Simulation summary

Calculations on ordered Na₀.₅Li₀.₅TaO₃ in P4/mmm, no. 123 with HSE06@PBE yield a calculated bandgap energy of 4.1 eV.